DFT results

Ir(111), with a quarter layer of O in fcc hollows (2×2), surface Ir atom (bonded to O and 9 Ir, and to In of the adsorbate; 1.2 Å below the adsorbate-free surface's top heavy atom; one of 3 alike) beside intact adsorbed InMe3, coverage 0.98 per nm² by r2SCAN ΔSCF on r2SCAN+rVV10 geometries (remark: its lab check passed, but had no case like this; at best metastable, as a reacted form is lower) -> binding energy Eb of the iridium 4f7/2 level with respect to the Fermi energy after calibration to one experimental line 60.69 eV, iridium 4f7/2 core-electron binding energy shift (ΔCEBE) from the same level in the substrate -0.12 eV, ΔBE_initial(Ir 4f7/2) vs. substrate peak -0.14 eV, core-hole screening contribution to the Ir 4f7/2 BE shift relative to the substrate signal 0.02 eV